First-principles data

compound, system, method, remark, result
the reaction CCHCO* → CHC* + CO* on Ru(0001), -, harmonic transition-state theory on optB88-vdW//rev-vdW-DF2, the same calculation in rev-vdW-DF2 missed its lab check on barriers, "log10(kf/s⁻¹) at 200 °C 4.8; log10(kf/s⁻¹) at 300 °C 6.4; log10(kf/s⁻¹) at 400 °C 7.6; log₁₀(k_−1/s⁻¹), reverse step, per site with θ = 1 for each reacting adsorbate, T = 300 °C -0.5"
breakdown of CH3OH already adsorbed on rhodium (111) into CH3* and OH*, -, harmonic transition-state theory on r²SCAN+rVV10//rev-vdW-DF2, the same calculation in rev-vdW-DF2 missed its lab check on barriers; the slab's lower magnetic state isn't used, "log10(kf/s⁻¹) at 200 °C -6.7; log10(kf/s⁻¹) at 300 °C -3.3; log10(kf/s⁻¹) at 400 °C -0.9; log₁₀(k_−1/s⁻¹), reverse step, per site with θ = 1 for each reacting adsorbate, T = 300 °C -7.6; log10 of the reactive sticking probability at 300 °C -12.5"
surface reaction CH2CHCH(CH2)O(ads) + O(ads) → CH2CH(O)CHCH(ads) + OH(ads) on Mo(110), -, harmonic transition-state theory on optB88-vdW//rev-vdW-DF2, the same calculation in rev-vdW-DF2 missed its lab check on barriers, "log₁₀(k1/s⁻¹), forward step, per site with θ = 1 for each adsorbed reactant, T = 200 °C 0.6; log₁₀(k1/s⁻¹), forward step, per site with θ = 1 for each adsorbed reactant, T = 300 °C 2.8; log₁₀(k1/s⁻¹), forward step, per site with θ = 1 for each adsorbed reactant, T = 400 °C 4.4; log₁₀(k_−1/s⁻¹), reverse step, per site with θ = 1 for each reacting adsorbate, T = 300 °C 7.2"
Ir(211): cyclo[C(CH2)CHCHCHCH]* → cyclo[C(CH)CHCHCHCH]* + H*, -, harmonic transition-state theory on r²SCAN+rVV10//rev-vdW-DF2, the same calculation in rev-vdW-DF2 missed its lab check on barriers, "log10(kf/s⁻¹) at 200 °C 5.5; log10(kf/s⁻¹) at 300 °C 6.7; log10(kf/s⁻¹) at 400 °C 7.6; log₁₀(k_−1/s⁻¹), reverse step, per site with θ = 1 for each reacting adsorbate, T = 300 °C 6.4; log10 of the reactive sticking probability at 300 °C 0.0"
reaction Ni(CH3NC(CH3)NCH2)(Me-amd)* → Ni(Me-amd)* + CH3NC(CH3)NCH2* on Al/Ni-terminated NiAl(110), "Me-amd: N,N'-dimethylacetamidinate", harmonic transition-state theory on r²SCAN+rVV10//rev-vdW-DF2, the same calculation in rev-vdW-DF2 missed its lab check on barriers, "log10(kf/s⁻¹) at 200 °C 9.0; log10(kf/s⁻¹) at 300 °C 9.8; log10(kf/s⁻¹) at 400 °C 10.4; log₁₀(k_−1/s⁻¹), reverse step, per site with θ = 1 for each reacting adsorbate, T = 300 °C 8.5"
reaction Ti(N(CH3)2)4* + H* → Ti(N(CH3)2)3* + HN(CH3)2* on Si-terminated C49-TiSi2(021) (axes a < c < b), -, harmonic transition-state theory on RPBE//rev-vdW-DF2, "the saddle is only one stage's, and another may be higher; DFT didn't follow the whole path", "log₁₀(k1/s⁻¹), forward step, per site with θ = 1 for each adsorbed reactant, T = 200 °C 7.8; log₁₀(k1/s⁻¹), forward step, per site with θ = 1 for each adsorbed reactant, T = 300 °C 9.0; log₁₀(k1/s⁻¹), forward step, per site with θ = 1 for each adsorbed reactant, T = 400 °C 9.8; log₁₀(k_−1/s⁻¹), reverse step, per site with θ = 1 for each reacting adsorbate, T = 300 °C 0.2"